Computed values

With GGA-PBEsol, we obtain for Mg₄ZrGeO₈ (#82) an εs of 9. With DFT-LDA, we obtain for Te incorporated on the I sublattice (Te_I) (6-fold site) in KYF₂I₂ (#160) (1/8 substitution) (remark: doubtful: the moment doesn't fit the electron count, so bands are partly filled on this k-mesh) a total magnetic moment per cell of 0.555 Bohr magnetons and a largest local spin magnetic moment μ_spin of 0.075 Bohr magnetons. With r²SCAN, we obtain for a neutral Si antisite on the Nb site (Si_Nb) in NbSiC₂ (#186) (supercell of 32 atoms) a density of states N(E) averaged over approximately EF ± 0.4 eV of 0.349 states/eV per atom. With PW91, we obtain for the (010) surface plane of In₆P₃Sb₂As (#8) (13.0 Å thick) a CBM depth below vacuum of 4.0 eV. With GGA-PBE, we obtain for a neutral Sb-on-Te antisite (site 1 of 4) in a sheet of BiSb3Se2Te4 (20-atom cell) a calculated max. energy gap near EF of 0.564 eV and a calculated highest occupied to lowest unoccupied eigenvalue gap of 0.000 eV. With HSE, we obtain for the (110) surface plane of rock-salt CsF (17.1 Å thick) an E_vac − E_VBM of 6.6 eV. With r²SCAN+D4, we obtain for a sheet of InGaS2 (P-3m1) (3 layers) (remark: doubtful) a CBM depth below vacuum of 4.6 eV. Calculations on Nb (Im-3m) with GGA-PBEsol yield a density of states N(E) averaged over approximately EF ± 0.2 eV of 1.524 states/eV per atom and a mean magnitude of the group velocity on the Fermi surface of 5.576 10⁵ m/s. Calculations on the (112̄0) surface plane of Ga₂O₃ (#148) (7.6 Å thick) with GGA-PBE yield a surface formation energy of 1.0 J/m². With GGA-PBE, we obtain for HfNb₂TiO₈ (#35) a density of states N(E) averaged over approximately EF ± 0.4 eV of 0.449 states/eV per atom, a near-EF spin polarization of 57.87 % and a largest local spin magnetic moment μ_spin of 0.484 Bohr magnetons. With WC, we obtain for the (001) surface plane of NiCu (#129) (21.1 Å thick) a DOS(EF) of 1.392 states/eV per atom, a largest local spin magnetic moment μ_spin of 0.000 Bohr magnetons and a near-EF spin polarization of -67.36 %. Calculations on AgInBi (Imm2) with PET-MAD-S 1.6 (machine-learned potential) yield a volume per atom of 25 Å^3/atom.